Compound; Case; Method; Remark; Fermi level position above the GaN VBM where the stable charge state changes between 0 and -1 [eV]; Fermi level position above the GaN VBM where the stable charge state changes between -1 and -2 [eV]
•N≡Ga3 dangling bond with an added F, near the interface of Si3N4 on polar-face GaN; in the GaN, 1.1 Å away from interface 2 with Si3N4, nitrogen face (000-1); TASK; "one site in one model; a lower structure may be missing; the passivant doesn't stay bonded at the defect; the defect moves or rebonds away from this site; the same calculation in HSE06 missed its lab check"; 1.31; 1.55